Simulation summary

amorphous Ga-Zn-O with Ga:Zn = 1:1, O atom (neighbours Ga at 1.90 Å (which has 4 O), Zn at 1.98 Å (4 O), Zn at 1.99 Å (4 O), Zn at 2.03 Å (4 O)), undefected host, quenched structure no. 7, broadening width 1 eV, energies corrected to reproduce the experimental peak in ZnO by LAK with a full core hole on r2SCAN geometries (remark: such values missed their lab check; a learned potential made the glass) => oxygen K-edge photoabsorption onset (defined by σ reaching 0.25 Mb) 532.67 eV, center of gravity of the O K-edge absorption from 528 to 548 eV 538.52 eV, O K-edge XANES peak energy (peak 1 of 2) 535.4 eV, energy of the 2nd of 2 maxima in the oxygen K-edge X-ray absorption spectrum 538.3 eV
amorphous In-Ga-Zn oxide (In:Ga:Zn = 1:4:1), O atom (of a hydroxyl; neighbours Ga at 1.83 Å (which has 4 O), Zn at 2.01 Å (5 O); H at 1.008 Å; 1.01 Å from the defect) at interstitial H (charge +1; as a hydroxyl; nearest metals Ga at 2.3 Å, Ga at 2.4 Å, Zn at 2.5 Å, Zn at 2.6 Å and Ga at 3.1 Å), 1 eV broadening, energy scale calibrated to ZnO's measured peak by r2SCAN with half a core hole (remark: such values missed their lab check; a learned potential made the glass) => oxygen K-edge photoabsorption onset (defined by σ reaching 0.25 Mb) 534.27 eV, center of gravity of the O K-edge absorption from 528 to 548 eV 540.59 eV, O K-edge XANES peak energy (peak 1 of 3) 537.3 eV, energy of the 2nd of 3 maxima in the oxygen K-edge X-ray absorption spectrum 541.8 eV, O K-edge XAS peak energy E_peak (3rd of 3) 545.1 eV
amorphous Ga-Zn-O with Ga:Zn = 5:1, O atom (neighbours Ga at 1.83 Å (which has 4 O), Ga at 1.84 Å (4 O), Ga at 1.91 Å (4 O)), undefected host, quenched structure no. 5, broadening width 1 eV, energies corrected to reproduce the experimental peak in ZnO by LAK with a full core hole on r2SCAN geometries (remark: such values missed their lab check; a learned potential made the glass) => oxygen K-edge photoabsorption onset (defined by σ reaching 0.25 Mb) 533.02 eV, center of gravity of the O K-edge absorption from 528 to 548 eV 539.05 eV, O K-edge XANES peak energy (peak 1 of 2) 534.2 eV, energy of the 2nd of 2 maxima in the oxygen K-edge X-ray absorption spectrum 538.2 eV
low-density amorphous InGaZnO4 (5.53 g/cm³), O atom (neighbours Zn at 1.95 Å (which has 4 O), Zn at 1.96 Å (5 O), In at 2.21 Å (6 O), In at 2.28 Å (6 O)), undefected host, quenched structure no. 8, broadening width 1 eV, energies corrected to reproduce the experimental peak in ZnO by r2SCAN with a full core hole (remark: such values missed their lab check; a learned potential made the glass) => oxygen K-edge photoabsorption onset (defined by σ reaching 0.25 Mb) 531.96 eV, center of gravity of the O K-edge absorption from 528 to 548 eV 538.50 eV, O K-edge XANES peak energy (peak 1 of 2) 534.2 eV, energy of the 2nd of 2 maxima in the oxygen K-edge X-ray absorption spectrum 538.7 eV
amorphous In-Ga-Zn oxide (In:Ga:Zn = 1:2:1), O atom (neighbours Ga at 1.88 Å (which has 4 O), Zn at 2.00 Å (4 O), Zn at 2.06 Å (4 O), In at 2.37 Å (7 O)), defect-free, quenched sample 5, 1 eV broadening, energy scale calibrated to ZnO's measured peak by r2SCAN with half a core hole (remark: such values missed their lab check; a learned potential made the glass) => oxygen K-edge photoabsorption onset (defined by σ reaching 0.25 Mb) 532.33 eV, center of gravity of the O K-edge absorption from 528 to 548 eV 538.69 eV, O K-edge XANES peak energy (peak 1 of 2) 537.7 eV, energy of the 2nd of 2 maxima in the oxygen K-edge X-ray absorption spectrum 544.0 eV
non-crystalline In–Ga–Zn oxide with [In]:[Ga]:[Zn] = 3:2:1, O atom (of a hydroxyl; neighbours Ga at 1.95 Å (which has 4 O), In at 2.20 Å (5 O), In at 2.35 Å (6 O); H at 0.990 Å; 0.99 Å from the defect) at interstitial H (charge +1; as a hydroxyl; nearest metals Ga at 2.4 Å, In at 2.5 Å, In at 2.8 Å, In at 2.9 Å and In at 3.0 Å), spectrum broadened by 1 eV, photon energies calibrated using the experimental ZnO peak by LAK with a full core hole on r2SCAN geometries (remark: such values missed their lab check; a learned potential made the glass) => oxygen K-edge photoabsorption onset (defined by σ reaching 0.25 Mb) 534.03 eV, center of gravity of the O K-edge absorption from 528 to 548 eV 539.60 eV, energy position E_max of the only O K-edge XAS maximum 537.1 eV
non-crystalline In–Ga–Zn oxide with [In]:[Ga]:[Zn] = 2:1:3, O atom (neighbours Ga at 1.89 Å (which has 5 O), In at 2.07 Å (5 O), In at 2.13 Å (6 O)), undefected host, quenched structure no. 4, broadening width 1 eV, energies corrected to reproduce the experimental peak in ZnO by r2SCAN with a full core hole (remark: such values missed their lab check; a learned potential made the glass) => oxygen K-edge photoabsorption onset (defined by σ reaching 0.25 Mb) 532.12 eV, center of gravity of the O K-edge absorption from 528 to 548 eV 538.64 eV, O K-edge XANES peak energy (peak 1 of 2) 534.3 eV, energy of the 2nd of 2 maxima in the oxygen K-edge X-ray absorption spectrum 538.0 eV
amorphous In-Zn oxide (In:Zn = 1:5), O atom (neighbours Zn at 1.86 Å (which has 3 O), Zn at 1.95 Å (4 O), Zn at 2.14 Å (4 O), In at 2.17 Å (5 O); 2.46 Å from the defect) at an O vacancy (charge +2; the missing O was bonded to 1 In and 3 Zn; nearest metals Zn at 2.0 Å, Zn at 2.2 Å, Zn at 2.5 Å, In at 2.6 Å and In at 3.3 Å), 1 eV broadening, energy scale calibrated to ZnO's measured peak by LAK with a full core hole on r2SCAN geometries (remark: such values missed their lab check; a learned potential made the glass) => oxygen K-edge photoabsorption onset (defined by σ reaching 0.25 Mb) 531.61 eV, center of gravity of the O K-edge absorption from 528 to 548 eV 538.50 eV, O K-edge XANES peak energy (peak 1 of 3) 533.1 eV, energy of the 2nd of 3 maxima in the oxygen K-edge X-ray absorption spectrum 535.2 eV, O K-edge XAS peak energy E_peak (3rd of 3) 538.1 eV
amorphous In-Zn-O with In:Zn = 5:1, O atom (neighbours Zn at 1.95 Å (which has 4 O), In at 2.06 Å (5 O), In at 2.13 Å (6 O)), undefected host, quenched structure no. 2, broadening width 1 eV, energies corrected to reproduce the experimental peak in ZnO by r2SCAN with half a core hole (remark: such values missed their lab check; a learned potential made the glass) => oxygen K-edge photoabsorption onset (defined by σ reaching 0.25 Mb) 530.95 eV, center of gravity of the O K-edge absorption from 528 to 548 eV 538.55 eV, O K-edge XANES peak energy (peak 1 of 4) 532.4 eV, energy of the 2nd of 4 maxima in the oxygen K-edge X-ray absorption spectrum 534.7 eV, O K-edge XAS peak energy E_peak (3rd of 4) 538.2 eV, X-ray absorption peak energy Ep (O K edge, 4th of 4 peaks) 542.2 eV
amorphous In-Ga-O with In:Ga = 1:5, O atom (neighbours Ga at 1.80 Å (which has 4 O), Ga at 1.82 Å (3 O); 2.64 Å from the defect) at an O vacancy (charge 0; the missing O was bonded to 1 In and 2 Ga; nearest metals Ga at 1.3 Å, Ga at 1.8 Å, In at 2.4 Å, Ga at 3.3 Å and Ga at 3.6 Å), spectrum broadened by 1 eV, photon energies calibrated using the experimental ZnO peak by r2SCAN with half a core hole (remark: such values missed their lab check; a learned potential made the glass) => oxygen K-edge photoabsorption onset (defined by σ reaching 0.25 Mb) 531.43 eV, center of gravity of the O K-edge absorption from 528 to 548 eV 539.17 eV, O K-edge XANES peak energy (peak 1 of 5) 533.2 eV, energy of the 2nd of 5 maxima in the oxygen K-edge X-ray absorption spectrum 536.6 eV, O K-edge XAS peak energy E_peak (3rd of 5) 538.4 eV, X-ray absorption peak energy Ep (O K edge, 4th of 5 peaks) 540.0 eV
amorphous Ga-Zn-O with Ga:Zn = 1:5, O atom (neighbours Zn at 1.96 Å (which has 4 O), Zn at 1.97 Å (3 O), Zn at 2.05 Å (4 O), Zn at 2.09 Å (4 O); 2.95 Å from the defect) at an O vacancy (charge 0; the missing O was bonded to 2 Ga and 1 Zn; nearest metals Ga at 1.6 Å, Ga at 1.8 Å, Zn at 2.5 Å, Zn at 3.0 Å and Zn at 3.4 Å), spectrum broadened by 1 eV, photon energies calibrated using the experimental ZnO peak by r2SCAN with half a core hole (remark: such values missed their lab check; a learned potential made the glass) => oxygen K-edge photoabsorption onset (defined by σ reaching 0.25 Mb) 531.41 eV, center of gravity of the O K-edge absorption from 528 to 548 eV 538.90 eV, O K-edge XANES peak energy (peak 1 of 2) 533.6 eV, energy of the 2nd of 2 maxima in the oxygen K-edge X-ray absorption spectrum 543.9 eV
amorphous In-Ga-Zn oxide (In:Ga:Zn = 2:3:1), O atom (of a hydroxyl; neighbours Ga at 2.03 Å (which has 5 O), Ga at 2.05 Å (6 O), Ga at 2.28 Å (6 O); H at 0.978 Å; 0.98 Å from the defect) at interstitial H (charge +1; as a hydroxyl; nearest metals Ga at 2.4 Å, Ga at 2.5 Å, In at 2.7 Å, Ga at 2.9 Å and Ga at 3.0 Å), 1 eV broadening, energy scale calibrated to ZnO's measured peak by LAK with a full core hole on r2SCAN geometries (remark: such values missed their lab check; a learned potential made the glass) => oxygen K-edge photoabsorption onset (defined by σ reaching 0.25 Mb) 534.55 eV, center of gravity of the O K-edge absorption from 528 to 548 eV 539.56 eV, O K-edge XANES peak energy (peak 1 of 2) 536.5 eV, energy of the 2nd of 2 maxima in the oxygen K-edge X-ray absorption spectrum 540.6 eV
amorphous Ga-Zn-O with Ga:Zn = 2:1, O atom (neighbours Ga at 1.88 Å (which has 5 O), Zn at 1.98 Å (6 O), Ga at 1.99 Å (5 O), Zn at 2.13 Å (5 O)), undefected host, quenched structure no. 3, broadening width 1 eV, energies corrected to reproduce the experimental peak in ZnO by r2SCAN with half a core hole (remark: such values missed their lab check; a learned potential made the glass) => oxygen K-edge photoabsorption onset (defined by σ reaching 0.25 Mb) 532.43 eV, center of gravity of the O K-edge absorption from 528 to 548 eV 539.49 eV, O K-edge XANES peak energy (peak 1 of 3) 534.5 eV, energy of the 2nd of 3 maxima in the oxygen K-edge X-ray absorption spectrum 541.8 eV, O K-edge XAS peak energy E_peak (3rd of 3) 546.2 eV
amorphous In-Ga-Zn oxide (In:Ga:Zn = 2:1:1), O atom (neighbours Ga at 1.85 Å (which has 4 O), Zn at 1.91 Å (4 O), In at 2.23 Å (5 O), In at 2.24 Å (6 O); 3.13 Å from the defect) at an O vacancy (charge +2; the missing O was bonded to 1 In and 2 Ga; nearest metals Ga at 1.7 Å, Ga at 2.2 Å, In at 2.3 Å, Zn at 3.1 Å and In at 3.3 Å), 1 eV broadening, energy scale calibrated to ZnO's measured peak by r2SCAN with half a core hole (remark: such values missed their lab check; a learned potential made the glass; includes a lasting rearrangement of the glass) => oxygen K-edge photoabsorption onset (defined by σ reaching 0.25 Mb) 532.08 eV, center of gravity of the O K-edge absorption from 528 to 548 eV 539.18 eV, O K-edge XANES peak energy (peak 1 of 6) 534.2 eV, energy of the 2nd of 6 maxima in the oxygen K-edge X-ray absorption spectrum 536.1 eV, O K-edge XAS peak energy E_peak (3rd of 6) 538.1 eV, X-ray absorption peak energy Ep (O K edge, 4th of 6 peaks) 541.9 eV
non-crystalline In–Ga–Zn oxide with [In]:[Ga]:[Zn] = 1:3:6, O atom (neighbours Ga at 1.85 Å (which has 4 O), Zn at 2.01 Å (3 O), Zn at 2.07 Å (5 O), Ga at 2.13 Å (5 O); 2.76 Å from the defect) at an O vacancy (charge 0; the missing O was bonded to 1 Ga and 3 Zn; nearest metals Zn at 1.7 Å, Zn at 1.7 Å, Zn at 1.9 Å, Ga at 2.1 Å and Ga at 3.3 Å), spectrum broadened by 1 eV, photon energies calibrated using the experimental ZnO peak by r2SCAN with half a core hole (remark: such values missed their lab check; a learned potential made the glass) => oxygen K-edge photoabsorption onset (defined by σ reaching 0.25 Mb) 532.06 eV, center of gravity of the O K-edge absorption from 528 to 548 eV 538.95 eV, O K-edge XANES peak energy (peak 1 of 3) 534.2 eV, energy of the 2nd of 3 maxima in the oxygen K-edge X-ray absorption spectrum 539.9 eV, O K-edge XAS peak energy E_peak (3rd of 3) 546.2 eV
non-crystalline In–Ga–Zn oxide with [In]:[Ga]:[Zn] = 1:1:2, O atom (neighbours Ga at 1.86 Å (which has 4 O), Zn at 1.97 Å (4 O), In at 2.15 Å (5 O), Zn at 2.31 Å (5 O)), undefected host, quenched structure no. 5, broadening width 1 eV, energies corrected to reproduce the experimental peak in ZnO by r2SCAN with half a core hole (remark: such values missed their lab check; a learned potential made the glass) => oxygen K-edge photoabsorption onset (defined by σ reaching 0.25 Mb) 532.07 eV, center of gravity of the O K-edge absorption from 528 to 548 eV 538.92 eV, O K-edge XANES peak energy (peak 1 of 2) 534.5 eV, energy of the 2nd of 2 maxima in the oxygen K-edge X-ray absorption spectrum 537.2 eV
amorphous In-Zn-O with In:Zn = 1:2, O atom (neighbours Zn at 2.01 Å (which has 5 O), Zn at 2.03 Å (4 O), Zn at 2.12 Å (4 O), In at 2.13 Å (6 O)), undefected host, quenched structure no. 7, broadening width 1 eV, energies corrected to reproduce the experimental peak in ZnO by LAK with a full core hole on r2SCAN geometries (remark: such values missed their lab check; a learned potential made the glass) => oxygen K-edge photoabsorption onset (defined by σ reaching 0.25 Mb) 532.03 eV, center of gravity of the O K-edge absorption from 528 to 548 eV 538.33 eV, O K-edge XANES peak energy (peak 1 of 2) 534.5 eV, energy of the 2nd of 2 maxima in the oxygen K-edge X-ray absorption spectrum 541.5 eV
amorphous In-Ga-O with In:Ga = 2:1, O atom (neighbours Ga at 1.89 Å (which has 4 O), Ga at 1.95 Å (5 O), In at 2.11 Å (6 O)), undefected host, quenched structure no. 8, broadening width 1 eV, energies corrected to reproduce the experimental peak in ZnO by r2SCAN with half a core hole (remark: such values missed their lab check; a learned potential made the glass) => oxygen K-edge photoabsorption onset (defined by σ reaching 0.25 Mb) 532.91 eV, center of gravity of the O K-edge absorption from 528 to 548 eV 538.86 eV, O K-edge XANES peak energy (peak 1 of 2) 538.4 eV, energy of the 2nd of 2 maxima in the oxygen K-edge X-ray absorption spectrum 546.0 eV
amorphous In-Ga-O with In:Ga = 1:2, O atom (neighbours Ga at 1.81 Å (which has 4 O), Ga at 1.87 Å (4 O), In at 2.20 Å (6 O)), undefected host, quenched structure no. 6, broadening width 1 eV, energies corrected to reproduce the experimental peak in ZnO by r2SCAN with half a core hole (remark: such values missed their lab check; a learned potential made the glass) => oxygen K-edge photoabsorption onset (defined by σ reaching 0.25 Mb) 532.67 eV, center of gravity of the O K-edge absorption from 528 to 548 eV 538.79 eV, energy position E_max of the only O K-edge XAS maximum 536.1 eV
non-crystalline In–Ga–Zn oxide with [In]:[Ga]:[Zn] = 5:1:6, O atom (of a hydroxyl; neighbours In at 2.12 Å (which has 5 O), In at 2.14 Å (5 O), In at 2.63 Å (6 O); H at 0.991 Å; 0.99 Å from the defect) at interstitial H (charge +1; as a hydroxyl; nearest metals Ga at 2.6 Å, In at 2.7 Å, In at 2.8 Å, In at 2.9 Å and Zn at 3.3 Å), spectrum broadened by 1 eV, photon energies calibrated using the experimental ZnO peak by LAK with a full core hole on r2SCAN geometries (remark: such values missed their lab check; a learned potential made the glass) => oxygen K-edge photoabsorption onset (defined by σ reaching 0.25 Mb) 533.36 eV, center of gravity of the O K-edge absorption from 528 to 548 eV 539.25 eV, O K-edge XANES peak energy (peak 1 of 3) 534.4 eV, energy of the 2nd of 3 maxima in the oxygen K-edge X-ray absorption spectrum 538.3 eV, O K-edge XAS peak energy E_peak (3rd of 3) 545.4 eV
non-crystalline In–Ga–Zn oxide with [In]:[Ga]:[Zn] = 4:2:3, O atom (neighbours Ga at 1.87 Å (which has 5 O), Zn at 1.97 Å (4 O), In at 2.11 Å (6 O); 3.07 Å from the defect) at an O vacancy (charge 0; the missing O was bonded to 1 In, 1 Ga and 1 Zn; nearest metals In at 1.4 Å, Zn at 1.9 Å, Zn at 2.7 Å, Ga at 3.1 Å and In at 3.4 Å), spectrum broadened by 1 eV, photon energies calibrated using the experimental ZnO peak by r2SCAN with half a core hole (remark: such values missed their lab check; a learned potential made the glass) => oxygen K-edge photoabsorption onset (defined by σ reaching 0.25 Mb) 531.55 eV, center of gravity of the O K-edge absorption from 528 to 548 eV 539.15 eV, O K-edge XANES peak energy (peak 1 of 3) 533.6 eV, energy of the 2nd of 3 maxima in the oxygen K-edge X-ray absorption spectrum 541.1 eV, O K-edge XAS peak energy E_peak (3rd of 3) 542.8 eV
amorphous In-Zn oxide (In:Zn = 1:3), O atom (neighbours In at 2.03 Å (which has 6 O), In at 2.07 Å (5 O), In at 2.10 Å (6 O)), defect-free, quenched sample 7, 1 eV broadening, energy scale calibrated to ZnO's measured peak by r2SCAN with a full core hole (remark: such values missed their lab check; a learned potential made the glass) => oxygen K-edge photoabsorption onset (defined by σ reaching 0.25 Mb) 531.41 eV, center of gravity of the O K-edge absorption from 528 to 548 eV 538.51 eV, O K-edge XANES peak energy (peak 1 of 4) 533.0 eV, energy of the 2nd of 4 maxima in the oxygen K-edge X-ray absorption spectrum 538.6 eV, O K-edge XAS peak energy E_peak (3rd of 4) 542.9 eV, X-ray absorption peak energy Ep (O K edge, 4th of 4 peaks) 547.1 eV
amorphous In-Ga-O with In:Ga = 3:1, O atom (neighbours In at 2.05 Å (which has 5 O), In at 2.06 Å (5 O), In at 2.10 Å (6 O)), undefected host, quenched structure no. 7, broadening width 1 eV, energies corrected to reproduce the experimental peak in ZnO by LAK with a full core hole on r2SCAN geometries (remark: such values missed their lab check; a learned potential made the glass) => oxygen K-edge photoabsorption onset (defined by σ reaching 0.25 Mb) 531.17 eV, center of gravity of the O K-edge absorption from 528 to 548 eV 538.38 eV, O K-edge XANES peak energy (peak 1 of 3) 533.0 eV, energy of the 2nd of 3 maxima in the oxygen K-edge X-ray absorption spectrum 540.7 eV, O K-edge XAS peak energy E_peak (3rd of 3) 545.3 eV
non-crystalline In–Ga–Zn oxide with [In]:[Ga]:[Zn] = 2:2:1, O atom (of a hydroxyl; neighbours Ga at 1.88 Å (which has 4 O), Ga at 1.96 Å (4 O); H at 0.991 Å; 0.99 Å from the defect) at interstitial H (charge +1; as a hydroxyl; nearest metals Ga at 2.4 Å, Ga at 2.4 Å, In at 2.9 Å, In at 3.1 Å and Ga at 3.1 Å), spectrum broadened by 1 eV, photon energies calibrated using the experimental ZnO peak by r2SCAN with a full core hole (remark: such values missed their lab check; a learned potential made the glass) => oxygen K-edge photoabsorption onset (defined by σ reaching 0.25 Mb) 534.18 eV, center of gravity of the O K-edge absorption from 528 to 548 eV 539.72 eV, O K-edge XANES peak energy (peak 1 of 2) 537.7 eV, energy of the 2nd of 2 maxima in the oxygen K-edge X-ray absorption spectrum 539.7 eV